gaseous HfOBr, name: bromooxohafnium; ωB97M-V//ωB97X-D3(BJ); Hf 6s character of the excess-electron orbital in the relaxed anion 67 %; Hf 5d character of the excess-electron orbital in the relaxed anion 17 %; proportion of the additional electron's orbital in the relaxed negative ion not described by the free atoms' occupied shells 10 %; root-mean-square (RMS) radius of the orbital occupied by the extra electron in the geometry-optimized anion 2.1 Å
gaseous HfOF, name: fluorooxohafnium; ωB97M-V//ωB97X-D3(BJ); Hf 6s character of the excess-electron orbital in the relaxed anion 71 %; Hf 5d character of the excess-electron orbital in the relaxed anion 14 %; proportion of the additional electron's orbital in the relaxed negative ion not described by the free atoms' occupied shells 12 %; root-mean-square (RMS) radius of the orbital occupied by the extra electron in the geometry-optimized anion 2.1 Å